Task: estimate the Boltzmann equation in the hybrid HSE06 result for AgAl3As2Se2 (P-4m2).
Answer: share of the lattice thermal conductivity that is tunnelling between modes at 300 K by the Boltzmann equation in HSE06 3.46 %, ratio of the best direction's lattice thermal conductivity to the worst's at 300 K by the Boltzmann equation in HSE06 3.13, lattice thermal conductivity in its worst direction at 300 K by the Boltzmann equation in HSE06 1.33 W/(m K), mean width of the phonons, as a share of their frequency, at 300 K by the Boltzmann equation in HSE06 2.24 % and mean lattice thermal conductivity in HSE06 at 300 K 3.2 W/(m K)

Task: estimate the r2SCAN+rVV10 result for Ta2Nb2C3S2 (P-3m1).
Answer: density 8.78 g/cm³, energy above competing phases 21 meV/atom, cohesive energy 7.52 eV/atom and states at Fermi level 0.14 per eV per atom

Q: What does r2SCAN0, of the electrons alone, at long wavelengths give for Rb3ReO5 (P-1)?
A: The birefringence is 0.108 and the refractive index is 1.573.

Q: What does r2SCAN meta-GGA give for FeB-type MnB(110) surface (Pnma)?
A: The work function is 4.50 eV.

Task: estimate the r2SCAN+rVV10 result for Mg5Pd5Sb (P3m1).
Answer: volume 16.9 Å³/atom

Task: estimate the r2SCAN meta-GGA result for Be4Si (I4/m).
Answer: energy of formation 0.31 eV/atom

Q: What does r2SCAN meta-GGA give for ScZr4B4C3 (P-3m1)?
A: The net moment is 0.00 μB/atom.

Experiment gives P (red) a formation enthalpy of -18.4 kJ/mol (298 K, relative to white phosphorus).
Q: What does r2SCAN meta-GGA give for P (I2_13)?
A: The energy of formation is 0.05 eV/atom.